{"formula": "LaNi9Si2", "sg": "I41/amd, tetragonal", "xc": "r²SCAN", "density ρ [g/cm³]": 8.13, "decomposition energy (negative if stable) [meV/atom]": -29, "cohesive energy [eV/atom]": 5.03, "DOS(EF) [per eV per atom]": 0.54}
{"formula": "SbAsSe3", "sg": "Pnma", "xc": "r2SCAN+rVV10", "density ρ [g/cm³]": 5.58, "decomposition energy (negative if stable) [meV/atom]": 14, "cohesive energy [eV/atom]": 2.99}
{"formula": "YAuO2", "sg": "R-3m, rhombohedral", "xc": "r²SCAN", "density ρ [g/cm³]": 7.99, "decomposition energy (negative if stable) [meV/atom]": 56, "cohesive energy [eV/atom]": 5.73}
{"formula": "Ba8La15TiO32", "sg": "C2/m, monoclinic", "xc": "r²SCAN", "density ρ [g/cm³]": 5.51, "decomposition energy (negative if stable) [meV/atom]": 57, "cohesive energy [eV/atom]": 6.42}
{"formula": "Ca16ON8F7", "sg": "P-1, triclinic", "xc": "HSE06", "density ρ [g/cm³]": 3.05, "decomposition energy (negative if stable) [meV/atom]": 34}
{"formula": "Ba24Hf5ReO36", "sg": "P-3, trigonal", "xc": "r2SCANh", "density ρ [g/cm³]": 6.88, "decomposition energy (negative if stable) [meV/atom]": 50}
{"formula": "LiSc4Pd3Pt24", "sg": "P4/mmm, tetragonal", "case": "spin-paired calculation", "xc": "r²SCAN", "density ρ [g/cm³]": 17.50, "cohesive energy [eV/atom]": 5.82, "DOS(EF) [per eV per atom]": 0.98}
{"formula": "Ti3SbH", "sg": "Pm-3m, cubic", "case": "spin-paired calculation", "xc": "r²SCAN", "density ρ [g/cm³]": 6.23, "cohesive energy [eV/atom]": 4.31, "DOS(EF) [per eV per atom]": 0.937}
{"formula": "MnGa4O8", "sg": "C2/m", "xc": "r²SCAN", "density ρ [g/cm³]": 5.44, "decomposition energy (negative if stable) [meV/atom]": 8, "cohesive energy [eV/atom]": 4.93}
{"formula": "CaHg3Sn", "sg": "I4mm, tetragonal", "xc": "r²SCAN", "density ρ [g/cm³]": 9.46, "decomposition energy (negative if stable) [meV/atom]": 126, "cohesive energy [eV/atom]": 1.58, "DOS(EF) [per eV per atom]": 0.38}
{"formula": "Mn4Rh3Ga2", "sg": "P-1, triclinic", "xc": "r²SCAN", "density ρ [g/cm³]": 8.80, "decomposition energy (negative if stable) [meV/atom]": 20, "cohesive energy [eV/atom]": 4.37, "DOS(EF) [per eV per atom]": 0.40}
{"formula": "Pd4Sn3", "sg": "I4/mmm", "xc": "r²SCAN", "density ρ [g/cm³]": 10.35, "decomposition energy (negative if stable) [meV/atom]": 124, "cohesive energy [eV/atom]": 4.13, "DOS(EF) [per eV per atom]": 0.34}
{"formula": "K4U3O10", "sg": "I4/mmm, tetragonal", "xc": "r²SCAN", "density ρ [g/cm³]": 6.05, "decomposition energy (negative if stable) [meV/atom]": 22, "cohesive energy [eV/atom]": 5.87}
{"formula": "SrMg9Au2", "sg": "I41/amd", "xc": "r²SCAN", "density ρ [g/cm³]": 4.26, "decomposition energy (negative if stable) [meV/atom]": 16, "cohesive energy [eV/atom]": 2.31, "DOS(EF) [per eV per atom]": 0.46}
{"formula": "Hf20Ir11", "sg": "Amm2", "case": "no spin", "xc": "r²SCAN", "density ρ [g/cm³]": 15.76, "cohesive energy [eV/atom]": 7.39, "DOS(EF) [per eV per atom]": 0.843}
{"formula": "rocksalt CaO", "sg": "Fm-3m, cubic", "xc": "r²SCAN", "density ρ [g/cm³]": 3.38, "decomposition energy (negative if stable) [meV/atom]": -965, "cohesive energy [eV/atom]": 5.68, "experiment": "density = 3.34 g/cm³ (cubic, 298 K), cohesive energy = 253.9 kcal/mol (atomization energy per formula unit)"}
{"formula": "Er4C2O", "sg": "R-3m, rhombohedral", "xc": "r2SCAN+D4", "density ρ [g/cm³]": 9.53, "decomposition energy (negative if stable) [meV/atom]": 9, "DOS(EF) [per eV per atom]": 0.29}
{"formula": "MoB", "sg": "I41/amd", "xc": "GGA-PBEsol", "density ρ [g/cm³]": 8.73, "decomposition energy (negative if stable) [meV/atom]": -104, "DOS(EF) [per eV per atom]": 0.32, "experiment": "density = 8.8 g/cm³ (α)"}
{"formula": "Ga4GeSi3O14", "sg": "P1", "case": "no spin", "xc": "r²SCAN", "density ρ [g/cm³]": 4.40, "cohesive energy [eV/atom]": 5.49}
{"formula": "matlockite-type SrClF", "xc": "r2SCAN+rVV10", "density ρ [g/cm³]": 4.05, "decomposition energy (negative if stable) [meV/atom]": -63, "cohesive energy [eV/atom]": 5.06}
{"formula": "AgZnInTe3", "sg": "I-42d, tetragonal", "xc": "r2SCAN+rVV10", "density ρ [g/cm³]": 5.86, "decomposition energy (negative if stable) [meV/atom]": 10, "cohesive energy [eV/atom]": 2.87}
{"formula": "Tl3GeTe3", "sg": "P-1, triclinic", "xc": "r²SCAN", "density ρ [g/cm³]": 7.13, "decomposition energy (negative if stable) [meV/atom]": -18, "cohesive energy [eV/atom]": 2.73, "experiment": "density = 7.61 g/cm³ (experimental density)"}
{"formula": "TiSe2", "sg": "R-3m, rhombohedral", "xc": "r2SCAN+rVV10", "density ρ [g/cm³]": 4.70, "decomposition energy (negative if stable) [meV/atom]": 30, "cohesive energy [eV/atom]": 4.71, "DOS(EF) [per eV per atom]": 0.18, "experiment": "TiSe2 (P-3m1): cohesive energy = 4.49 eV per atom (heats of formation); TiSe2 (hexagonal, P-3m1): density = 5.26 g/cm³"}
{"formula": "Li3GaF6", "sg": "R3", "xc": "r²SCAN", "density ρ [g/cm³]": 3.54, "decomposition energy (negative if stable) [meV/atom]": -17, "cohesive energy [eV/atom]": 4.38}